compound, symmetry, system, method, remark, substitution energy [eV]
In6N2P3Sb, "Pm, #6", "substitutional S impurity at the P site (site 2 of 3), 1/6 substitution", HSE, doubtful: it includes the strain energy of another functional's geometry, -0.65
Ba2ZnAl2, C2/m, "Hg substituting for Zn, 1 in 7", HSE, -, -0.37
In2GaAl3Sb6, "Pmm2, #25", "substitutional Ge impurity at the Al site (site 1 of 2), 1/6 substitution", MS0, doubtful: it includes the strain energy of another functional's geometry, 1.28
Li2ThTl2S4, C2/m, "Bi substituting for S (next to 1 Li), 1 in 16", MACE-MPA-0 (machine-learned potential), -, 2.88
Ag2Cu, "P3m1, #156", "substitutional Pd impurity at the Ag site (site 6 of 6), 1/24 substitution", GGA-PBEsol, -, -0.39
orthorhombic CaGeO3 perovskite, -, "substitutional As impurity at the Ge site, 1/8 substitution", HSE, -, 3.03
CdAt3, "C2, #5", "substitutional Te impurity at the At site (site 1 of 4), 1/24 substitution", LDA, doubtful: it includes the strain energy of another functional's geometry, 1.33
ordered MoS1.5Te0.5, "Pmm2, #25", "substitutional Bi impurity at the Mo site (site 4 of 4), 1/8 substitution", vdW-DF-C09, doubtful: it includes the strain energy of another functional's geometry, 5.33
TaCo3, "I4/mmm, #139", "substitutional W impurity at the Ta site, 1/8 substitution", r²SCAN, -, 0.68
TaCuGa2, "P4/mmm, #123", "substitutional Hf impurity at the Ta site, 1/8 substitution", GGA-PBEsol, -, -0.91
YBiO2I2, -, "Te substituting for I (next to 1 Bi, 4 I, 4 O and 4 Y) in a sheet, 1 in 8", GGA-PBEsol, -, 2.20
Mo2GaC MAX phase, P63/mmc, "Co substituting for Mo, 1 in 16", r²SCAN-L, doubtful: it includes the strain energy of another functional's geometry, 0.55
L12 AuCu3, Pm-3m, "Li substituting for Cu, 1 in 24", GGA-PBEsol, -, -0.61
La3Co2Ni4, C2/m, "Ba substituting for La (site 2 of 2), 1 in 9", PET-OMat-S (machine-learned potential), -, 1.61
double perovskite Ca2CoTeO6, -, "substitutional In impurity at the Ca site, 1/8 substitution", HSE, doubtful: it includes the strain energy of another functional's geometry, 5.75
In2GaAs2Sb, "P-3m1, #164", "substitutional Al impurity at the Ga site, 1/4 substitution", r²SCAN+rVV10, doubtful: it includes the strain energy of another functional's geometry, -0.40